With r2SCAN+rVV10, we obtain for triclinic Zr3Ho4O12 (P-1, No. 2) a shear modulus of 83 GPa and a Young's modulus of 217 GPa.
Calculations on orthorhombic Bi2RhSr (Cmcm, No. 63) with r2SCAN+rVV10, with independent particles yield a film's extinction coefficient k at 193 nm of 2.04, a film's refractive index n at 193 nm of 1.27 and a thickness for an optical density of 3 at 193 nm of 54 nm.
Calculations on orthorhombic AlLa2Te (Cmcm, No. 63) with r²SCAN yield a shear modulus of 29 GPa and a Young's modulus of 74 GPa.
With r2SCAN+rVV10, we obtain for hexagonal TlSc2C(10-10) surface (P63/mmc, No. 194) a surface energy of 1.39 J/m².
Calculations on orthorhombic NbSmB4(131) surface (Cmmm, No. 65) with r²SCAN yield a surface energy of 2.11 J/m².
With rev-vdW-DF2, we obtain for monoclinic Bi3AsTe3S3 (Cm, No. 8) a net magnetic moment of 0.00 μB per atom.
With r2SCAN+rVV10, with independent particles, we obtain for monoclinic Tb3As2S (C2/m, No. 12) a film's extinction coefficient k at 193 nm of 1.98 and a film's refractive index n at 193 nm of 2.09.
With r²SCAN, we obtain for the (20-1) surface of Nb12O29 (C2/m) a work function of 3.50 eV.